Simulation summary

1. RbPbCl3 (space group Cmmm): the learned potential PET-MAD, at its own relaxed structure and not DFT's mean atomic volume of the MLFF-optimized structure 28.62 Å³ per atom, ML-potential energy of formation for structures optimised with the same potential -1.674 eV atom⁻¹, MLIP energy above competing phases (MLIP-relaxed structures) 94 meV atom⁻¹
2. NbMn2Co4Si (space group P4/mmm), transition: Curie: PBE linear response Weiss constant θ from linear-response J_ij 785 K, magnon bandwidth from linear-response theory 724 meV, spin-wave stiffness D from linear response 434 meV Å²
3. V3NF5 (space group Pmn21): r2SCAN net magnetic moment μ 0.0 μB per atom
4. Cs2LiScCl6 (space group R-3m): r2SCAN+rVV10 density ρ 3.28 g/cc, energy above the convex hull of competing phases -23 meV atom⁻¹, E_coh 3.99 eV atom⁻¹
5. Ni2CuBe3 (space group P6/mmm): r2SCAN bulk modulus K 156 GPa
6. Eu2CoAl6 (space group Fm-3m): PBE E_form -0.4 eV atom⁻¹
7. Tl2AgSbSe4 (space group R3m): r2SCAN+rVV10 net magnetic moment μ 0.0 μB per atom
8. HfTiGe (space group I4/mmm): r2SCAN density ρ 9.33 g/cc, energy above the convex hull of competing phases -54 meV atom⁻¹, D(E_F) 0.51 per eV per atom
9. CaNiSn (space group P4/nmm): r2SCAN V/N 22 Å³ per atom
10. TiTcO4 (space group P-421m): r2SCAN net magnetic moment μ 0.0 μB per atom
11. ScPt2Si2 (space group Pbcm): r2SCAN density ρ 10.55 g/cc, energy above the convex hull of competing phases 67 meV atom⁻¹, E_coh 5.93 eV atom⁻¹, D(E_F) 0.27 per eV per atom
12. Pa3Ir3Sb4 (space group I-43d): HSE06 computed smallest valence-to-conduction band separation at the same k-point 1.21 eV